Computed values

low-density amorphous InGaZnO$_4$ (4.75 g/cm³), O atom (bonded to 2 In and 1 Ga; 2.84 Å from the defect) at interstitial H (charge -1; as H on metal; nearest metals In at 1.9 Å, In at 2.1 Å, In at 2.8 Å, In at 2.8 Å and Zn at 2.9 Å)
functional: HSE06 on r2SCAN geometries
remark: such values missed their lab check; a learned potential made the glass; the structure isn't a minimum in HSE06; usually not the lowest form at this charge
¹⁷O quadrupole coupling constant (C_Q): 4.33 MHz

zinc blende Ge$_{0.5}$Si$_{0.5}$, La on the Ge site
functional: DD-RSH-CAM
remark: not converged with the cell's size; less sure for a partly filled d or f shell; a charge may not be stable; this method missed its lab check
donor level (0/1+) above E$_v$: 0.29 eV
donor level (0/1+) below E$_c$: 0.72 eV
acceptor level (1-/0) above E$_v$: 0.40 eV
acceptor level (1-/0) below E$_c$: 0.61 eV

silicon, substitutional Se dopant adjacent to a substitutional Zn dopant, charge state 0
functional: r2SCAN
remark: such values missed their lab check; one k-point can split like atoms by about 0.3 eV; the frozen core may make Si's shifts 10 to 20% too large
Si 2p binding-energy shift from the defect-free crystal in the initial-state approximation (average of 3 atoms 2.9 Å from the defect center): -0.72 eV
Si 2p binding-energy shift from the defect-free crystal in the initial-state approximation (average of 3 atoms 3.1 Å from the defect center): 0.92 eV
Si 2p binding-energy shift from the defect-free crystal in the initial-state approximation (average of 2 atoms 4.0 Å from the defect center): 0.15 eV
Si 2p binding-energy shift from the defect-free crystal in the initial-state approximation (average of 3 atoms 4.8 Å from the defect center): -0.19 eV
Si 2p binding-energy shift from the defect-free crystal in the initial-state approximation (average of 3 atoms 5.0 Å from the defect center): 0.18 eV

RP-structured Ca$_2$HfO$_4$, (001) thin film, +2% biaxial epitaxial strain, Pbca symmetry, a ≤ b along the ideal Ruddlesden-Popper cell axes
functional: PBEsol
remark: not checked against measurements
a-axis lattice constant: 4.099 angstrom
b-axis length: 4.099 angstrom
cell length c: 11.578 angstrom
V/Z: 97.26 Å^3
mean metal–anion–metal bridging angle between octahedra: 149.4 deg

gas-phase dissociative electron attachment e⁻ + SiMe3(SH) → SiMe2(SH)⁻ + CH3
functional: r2SCAN-D4//ωB97X-D3(BJ)
remark: not checked against measurements
reaction threshold energy from thermochemistry at 0 K: 2.33 eV

pristine W(110), reaction Hf(NMe2)4 → C8H23HfN4* + H* (by C-H scission; Hf(NMe2)4 = tetrakis(dimethylamido)hafnium) at a full inhibitor layer of benzaldehyde (bound by benzaldehyde → C7H5O* + ½ H2; 2.0 per nm²), less one molecule per cell,, surface cell area 1.48 nm², p = 10 Pa
functional: transition-state theory on r2SCAN+rVV10
remark: not checked against measurements; with estimated vibrations
Arrhenius parameter E$_a$ for the rate constant from the adsorbed state at 250 °C: 0.73 eV
log10 of the prefactor of the reaction from the adsorbed state in s⁻¹ at 250 °C: 13.1
decadic logarithm of the rate coefficient in s⁻¹ for reaction out of the adsorbed state at 250 °C: 6.1
lg(k$_{rev}$/s⁻¹), T = 250 °C: -2.2
decadic logarithm of the reaction probability per incident molecule at 250 °C: 0.0

gaseous PdOBr, name: bromooxopalladium
functional: r2SCAN-D4//ωB97X-D3(BJ)
remark: not checked against measurements
vertical ionization energy: 10.10 eV
vertical EA: 3.11 eV
adiabatic EA: 3.18 eV
vertical detachment energy of the anion: 3.23 eV

hexafluorobutadiene adsorbed on amorphous Si3N4 with 4.3 NH2 and 4.3 NH per nm², coverage 0.86 per nm², reacted: split into C4F5 (on N) and F (on Si), 1 C-F bond opened
functional: RPBE-D3//r2SCAN+rVV10
remark: not checked against measurements; one small patch, and a learned potential made the glass; the surface is metastable, as it has a lower form; other products may be lower
adsorption energy with surface reaction, referenced to the gas-phase molecule (exothermic negative): -2.33 eV

gas-phase dissociation MgCl(NHtBu)⁻ → Mg(NHtBu)⁻ + Cl
functional: ωB97M-V//ωB97X-D3(BJ)
remark: not checked against measurements
fragmentation energy at 0 K: 4.37 eV

polar orthorhombic (Pca21) ZrO2, (111) film at +1% biaxial strain
functional: PBEsol
remark: not checked against measurements
a-axis lattice constant: 5.281 angstrom
b-axis lattice constant: 5.070 angstrom
c-axis length: 5.086 angstrom

Mn_W with adjacent adsorbed H in monolayer 2H-WS$_2$ without substrate
functional: dielectric-dependent range-separated hybrid r2SCAN
most stable charge state for E$_F$ at midgap: 0.00 e
highest stable charge state: 1 e
minimum stable defect charge q$_{min}$: -1 e

ZrO$_2$ (polar orthorhombic, No. 29) doped with La and Nb on 6.25% and 6.25% of the cation sites respectively, all stresses relaxed to zero, one SQS model Zr$_{28}$La$_2$Nb$_2$O$_{64}$, homogeneous (not domain-wall) switching with polar and spacer layers swapped
functional: r2SCAN+rVV10
volume per cation site at the transition state: 34.65 Å^3
theoretical VBM–CBM gap (at the transition state): 3.6 eV

non-crystalline In-Zn oxide of metal composition In:Zn = 1:1, O atom (bonded to 3 In and 1 Zn; 2.93 Å from the defect) at an O vacancy (charge 0; the missing O was bonded to 2 In and 2 Zn; nearest metals Zn at 1.6 Å, In at 2.0 Å, Zn at 2.1 Å, In at 2.3 Å and Zn at 3.4 Å)
functional: HSE06 on r2SCAN geometries
remark: such values missed their lab check; a learned potential made the glass; it may ionize in a larger cell
¹⁷O quadrupole coupling constant (C_Q): -2.53 MHz

loss of SiH$_3$O from SiH$_2$(OSiH$_3$) to give SiH$_2$ in the gas phase
functional: B2GP-PLYP-D3(BJ)//ωB97X-D3(BJ)
remark: not checked against measurements
bond dissociation energy at 0 K: 4.62 eV

Ni at the coincidence interface of Mo(110) with O-terminated α-quartz SiO2(0001), one solute atom per 1.19 nm², matched at 17:6 surface cells, rotated by 4.7°, SiO2 strained by -0.9% and -4.3%
functional: r2SCAN
remark: this method missed its lab check; an idealized interface, with no sites tried inside the SiO2; the partner has distorted; the conductor would break within itself first; the fracture surfaces are metastable; the bare oxygen-rich face may have a lower form
Rice-Wang embrittlement energy per solute atom, signed negative for embrittlers and positive for cohesion enhancers, solute ending up on the Mo fracture surface: -0.91 eV
ΔW$_{sep}$ (solute on the Mo fracture surface): -0.12 J m⁻²

gallium nitride, B on the Ga site adjacent to F on the N site, charge 0, C3v symmetry, local vibrational mode: the 2nd highest of 5, 2-fold degenerate
functional: RPBE at r2SCAN's lattice
remark: may lie within the host's longitudinal optical band
harmonic frequency: 801 cm⁻¹